Simulation summary

compound, case, theory, result
[AlBr(H2O)5]²⁺(aq), "octahedral, spin multiplicity 1", ωB97M-V/SMD//B3LYP-D4 with no outer waters, energy of the highest occupied molecular orbital -9.979 eV; energy of the lowest unoccupied molecular orbital (which may be diffuse) 0.208 eV; gas-to-solution transfer energy (continuum solvent model) -998.1 kJ/mol; dipole moment about the center of mass 17.97 D
aqueous C6H11N3O2²⁺, "singlet, protonated at amine N, carboxyl O and ring N ×2; ligand, in any protonation state: L-histidinate", ωB97M-V/SMD//B3LYP-D4 with no outer waters, energy of the highest occupied molecular orbital -9.946 eV; energy of the lowest unoccupied molecular orbital (which may be diffuse) 0.711 eV; gas-to-solution transfer energy (continuum solvent model) -863.5 kJ/mol; dipole moment about the center of mass 9.39 D
[In(H2PO2)(H2O)5]²⁺(aq), "octahedral, singlet, ligand bound by 1 O; ligand, in any protonation state: hypophosphite", ωB97M-V/SMD//B3LYP-D4 with no outer waters, energy of the highest occupied molecular orbital -10.775 eV; energy of the lowest unoccupied molecular orbital (which may be diffuse) -0.043 eV; gas-to-solution transfer energy (continuum solvent model) -1009.6 kJ/mol; dipole moment about the center of mass 17.11 D
aqueous [MoCl4(H2O)2]⁻, "octahedral, quartet", ωB97M-V/SMD//B3LYP-D4 with no outer waters, energy of the highest occupied molecular orbital -7.992 eV; energy of the lowest unoccupied molecular orbital (which may be diffuse) 0.544 eV; gas-to-solution transfer energy (continuum solvent model) -306.6 kJ/mol; dipole moment about the center of mass 15.50 D
[Fe(OH)(H2O)5]²⁺(aq), "octahedrally coordinated, sextet spin state", ωB97M-V/SMD//B3LYP-D4 with no outer waters, energy of the highest occupied molecular orbital -11.289 eV; energy of the lowest unoccupied molecular orbital (which may be diffuse) -1.520 eV; gas-to-solution transfer energy (continuum solvent model) -934.3 kJ/mol; dipole moment about the center of mass 4.83 D
[Ga(C6H5O2)(H2O)4]²⁺(aq), "octahedral, singlet, ligand bound by 1 phenolic O and 1 phenolic OH, protonated at coordinated phenolic O; ligand, in any protonation state: catecholate", ωB97M-V/SMD//B3LYP-D4 with no outer waters, energy of the highest occupied molecular orbital -8.432 eV; energy of the lowest unoccupied molecular orbital (which may be diffuse) 0.200 eV; gas-to-solution transfer energy (continuum solvent model) -994.7 kJ/mol; dipole moment about the center of mass 23.12 D
aqueous C3H8NO2S⁺ ion, "singlet, protonated at amine N, carboxyl O and thiol S; ligand, in any protonation state: L-cysteinate", ωB97M-V/SMD//B3LYP-D4 with no outer waters, energy of the highest occupied molecular orbital -9.690 eV; energy of the lowest unoccupied molecular orbital (which may be diffuse) 0.701 eV; gas-to-solution transfer energy (continuum solvent model) -314.4 kJ/mol; dipole moment about the center of mass 7.75 D
aqueous [Ce(C2H6O7P2)(H2O)7]²⁺, "tricapped trigonal prismatic, singlet, ligand bound by 2 phosphoryl O, protonated at alcohol O and phosphoryl O ×2; ligand, in any protonation state: 1-hydroxyethane-1,1-diphosphonate", ωB97M-V/SMD//B3LYP-D4 with no outer waters, energy of the highest occupied molecular orbital -10.252 eV; energy of the lowest unoccupied molecular orbital (which may be diffuse) -2.767 eV; gas-to-solution transfer energy (continuum solvent model) -1055.6 kJ/mol; dipole moment about the center of mass 31.36 D
aqueous [Ru(NH3)(OH)(H2O)4]²⁺, "octahedral, doublet", ωB97M-V/SMD//B3LYP-D4 with no outer waters, energy of the highest occupied molecular orbital -9.517 eV; energy of the lowest unoccupied molecular orbital (which may be diffuse) -0.714 eV; gas-to-solution transfer energy (continuum solvent model) -966.3 kJ/mol; dipole moment about the center of mass 10.87 D
aqueous [Co(C3H6NO2)(H2O)4]⁺, "octahedral, quartet, ligand bound by 1 amine N and 1 carboxyl O; ligand, in any protonation state: β-alaninate", ωB97M-V/SMD//B3LYP-D4 with no outer waters, energy of the highest occupied molecular orbital -9.458 eV; energy of the lowest unoccupied molecular orbital (which may be diffuse) 0.528 eV; gas-to-solution transfer energy (continuum solvent model) -399.4 kJ/mol; dipole moment about the center of mass 15.63 D
[Fe(H3SiO4)(H2O)5]+ in aqueous media, "octahedral, quintet, ligand bound by 1 O, protonated at O ×3; ligand, in any protonation state: silicate", ωB97M-V/SMD//B3LYP-D4 with no outer waters, energy of the highest occupied molecular orbital -8.456 eV; energy of the lowest unoccupied molecular orbital (which may be diffuse) 0.374 eV; gas-to-solution transfer energy (continuum solvent model) -379.7 kJ/mol; dipole moment about the center of mass 14.45 D
[Ag(NH3)(OH)] in water, "geometry: linear, multiplicity: 1", ωB97M-V/SMD//B3LYP-D4 with no outer waters, energy of the highest occupied molecular orbital -9.308 eV; energy of the lowest unoccupied molecular orbital (which may be diffuse) 0.788 eV; gas-to-solution transfer energy (continuum solvent model) -103.2 kJ/mol; molecular dipole moment 11.16 D
aqueous [MoO3(C2H2O3)]²⁻, "distorted trigonal bipyramidal, singlet, ligand bound by 1 alcohol O and 1 carboxyl O; ligand, in any protonation state: glycolate", ωB97M-V/SMD//B3LYP-D4 with no outer waters, energy of the highest occupied molecular orbital -9.527 eV; energy of the lowest unoccupied molecular orbital (which may be diffuse) 0.979 eV; gas-to-solution transfer energy (continuum solvent model) -833.9 kJ/mol; dipole moment about the center of mass 5.05 D
aqueous [PbF2(OH)]⁻ ion, "three-coordinate pyramidal, singlet", ωB97M-V/SMD//B3LYP-D4 with no outer waters, energy of the highest occupied molecular orbital -9.313 eV; energy of the lowest unoccupied molecular orbital (which may be diffuse) 1.075 eV; gas-to-solution transfer energy (continuum solvent model) -326.8 kJ/mol; dipole moment about the center of mass 12.19 D
[VCl(H2O)5]²⁺(aq), "octahedral, S = 1", ωB97M-V/SMD//B3LYP-D4 with no outer waters, energy of the highest occupied molecular orbital -10.255 eV; energy of the lowest unoccupied molecular orbital (which may be diffuse) -1.229 eV; gas-to-solution transfer energy (continuum solvent model) -978.7 kJ/mol; dipole moment about the center of mass 13.97 D
[In(NH3)3(OH)(H2O)2]²⁺(aq), "octahedral, spin multiplicity 1", ωB97M-V/SMD//B3LYP-D4 with no outer waters, energy of the highest occupied molecular orbital -10.664 eV; energy of the lowest unoccupied molecular orbital (which may be diffuse) 0.086 eV; gas-to-solution transfer energy (continuum solvent model) -911.3 kJ/mol; dipole moment about the center of mass 8.62 D
aqueous [Cu(C2H2O2S)(H2O)2]⁻ ion, "distorted T-shaped, singlet, ligand bound by 1 thiol S; ligand, in any protonation state: thioglycolate", ωB97M-V/SMD//B3LYP-D4 with no outer waters, energy of the highest occupied molecular orbital -7.659 eV; energy of the lowest unoccupied molecular orbital (which may be diffuse) 0.644 eV; gas-to-solution transfer energy (continuum solvent model) -353.1 kJ/mol; dipole moment about the center of mass 19.23 D
[Ru(NH3)6]²⁺(aq), "octahedral, spin multiplicity 1", ωB97M-V/SMD//B3LYP-D4 with no outer waters, energy of the highest occupied molecular orbital -7.394 eV; energy of the lowest unoccupied molecular orbital (which may be diffuse) 0.695 eV; gas-to-solution transfer energy (continuum solvent model) -780.0 kJ/mol; dipole moment about the center of mass 0.16 D
[CrCl(OH)2(H2O)3] in water, "octahedral, spin multiplicity 4", ωB97M-V/SMD//B3LYP-D4 with no outer waters, energy of the highest occupied molecular orbital -9.577 eV; energy of the lowest unoccupied molecular orbital (which may be diffuse) 0.553 eV; gas-to-solution transfer energy (continuum solvent model) -142.2 kJ/mol; molecular dipole moment 3.36 D
[Pd(NH3)(H2O)3]²⁺(aq), "square-planar coordination, spin singlet", ωB97M-V/SMD//B3LYP-D4 with no outer waters, energy of the highest occupied molecular orbital -10.784 eV; energy of the lowest unoccupied molecular orbital (which may be diffuse) -0.739 eV; gas-to-solution transfer energy (continuum solvent model) -942.7 kJ/mol; dipole moment about the center of mass 2.95 D
aqueous [Sb(HO2)(OH)5]⁻ ion, "octahedral, singlet, ligand bound by 1 O, protonated at O; ligand, in any protonation state: peroxide", ωB97M-V/SMD//B3LYP-D4 with no outer waters, energy of the highest occupied molecular orbital -9.780 eV; energy of the lowest unoccupied molecular orbital (which may be diffuse) 0.396 eV; gas-to-solution transfer energy (continuum solvent model) -303.8 kJ/mol; dipole moment about the center of mass 6.23 D
aqueous [Ba(OH)(H2O)7]⁺, "distorted dodecahedral, singlet", ωB97M-V/SMD//B3LYP-D4 with no outer waters, energy of the highest occupied molecular orbital -9.893 eV; energy of the lowest unoccupied molecular orbital (which may be diffuse) 0.272 eV; gas-to-solution transfer energy (continuum solvent model) -356.0 kJ/mol; dipole moment about the center of mass 10.80 D
aqueous [In(C2H2O2S)(H2O)4]⁺, "distorted octahedral, singlet, ligand bound by 1 carboxyl O and 1 thiol S; ligand, in any protonation state: thioglycolate", ωB97M-V/SMD//B3LYP-D4 with no outer waters, energy of the highest occupied molecular orbital -8.842 eV; energy of the lowest unoccupied molecular orbital (which may be diffuse) 0.059 eV; gas-to-solution transfer energy (continuum solvent model) -490.3 kJ/mol; dipole moment about the center of mass 23.92 D
[Ru(C6H8N3O2)(H2O)3]²⁺(aq), "octahedral, doublet, ligand bound by 1 amine N, 1 carboxyl O and 1 ring N, protonated at ring N; ligand, in any protonation state: L-histidinate", ωB97M-V/SMD//B3LYP-D4 with no outer waters, energy of the highest occupied molecular orbital -9.366 eV; energy of the lowest unoccupied molecular orbital (which may be diffuse) -1.360 eV; gas-to-solution transfer energy (continuum solvent model) -928.3 kJ/mol; dipole moment about the center of mass 19.71 D
aqueous [Cu(C2H3O2)(OH)]⁻ ion, "linear, singlet, ligand bound by 1 carboxyl O; ligand, in any protonation state: acetate", ωB97M-V/SMD//B3LYP-D4 with no outer waters, energy of the highest occupied molecular orbital -8.567 eV; energy of the lowest unoccupied molecular orbital (which may be diffuse) 0.891 eV; gas-to-solution transfer energy (continuum solvent model) -261.9 kJ/mol; dipole moment about the center of mass 5.10 D
aqueous [CeF5(H2O)2]⁻ ion, "PBPY-7, singlet", ωB97M-V/SMD//B3LYP-D4 with no outer waters, energy of the highest occupied molecular orbital -11.837 eV; energy of the lowest unoccupied molecular orbital (which may be diffuse) -0.793 eV; gas-to-solution transfer energy (continuum solvent model) -313.0 kJ/mol; dipole moment about the center of mass 6.62 D
[Pt(OH)6]²⁻ dissolved in water, "octahedral, spin multiplicity 1", ωB97M-V/SMD//B3LYP-D4 with no outer waters, energy of the highest occupied molecular orbital -9.100 eV; energy of the lowest unoccupied molecular orbital (which may be diffuse) 0.938 eV; gas-to-solution transfer energy (continuum solvent model) -931.5 kJ/mol; dipole moment about the center of mass 0.03 D
[Fe(C3H4N2)(OH)(H2O)4]²⁺(aq), "octahedral, sextet, ligand bound by 1 ring N, protonated at ring N; ligand, in any protonation state: imidazole", ωB97M-V/SMD//B3LYP-D4 with no outer waters, energy of the highest occupied molecular orbital -9.526 eV; energy of the lowest unoccupied molecular orbital (which may be diffuse) -1.412 eV; gas-to-solution transfer energy (continuum solvent model) -845.9 kJ/mol; dipole moment about the center of mass 7.04 D
aqueous [Ga(C2H3O2)2(H2O)4]⁺, "octahedral, singlet, ligand bound by 2 carboxyl O; ligand, in any protonation state: acetate", ωB97M-V/SMD//B3LYP-D4 with no outer waters, energy of the highest occupied molecular orbital -10.703 eV; energy of the lowest unoccupied molecular orbital (which may be diffuse) 0.412 eV; gas-to-solution transfer energy (continuum solvent model) -330.7 kJ/mol; dipole moment about the center of mass 12.55 D
aqueous [Ce(C2O4)2(H2O)4]⁻, "dodecahedral, doublet, ligand bound by 4 carboxyl O; ligand, in any protonation state: oxalate", ωB97M-V/SMD//B3LYP-D4 with no outer waters, energy of the highest occupied molecular orbital -8.414 eV; energy of the lowest unoccupied molecular orbital (which may be diffuse) 0.473 eV; gas-to-solution transfer energy (continuum solvent model) -615.1 kJ/mol; dipole moment about the center of mass 36.36 D
aqueous [Ru(C2H3O2)(H2O)5]⁺, "octahedral, singlet, ligand bound by 1 carboxyl O; ligand, in any protonation state: acetate", ωB97M-V/SMD//B3LYP-D4 with no outer waters, energy of the highest occupied molecular orbital -8.064 eV; energy of the lowest unoccupied molecular orbital (which may be diffuse) 0.482 eV; gas-to-solution transfer energy (continuum solvent model) -321.0 kJ/mol; dipole moment about the center of mass 9.77 D
aqueous species Mn(NH3)(H2O)5³⁺, "OC-6 geometry, quintet", ωB97M-V/SMD//B3LYP-D4 with no outer waters, energy of the highest occupied molecular orbital -11.529 eV; energy of the lowest unoccupied molecular orbital (which may be diffuse) -2.670 eV; gas-to-solution transfer energy (continuum solvent model) -1949.4 kJ/mol; dipole moment about the center of mass 4.31 D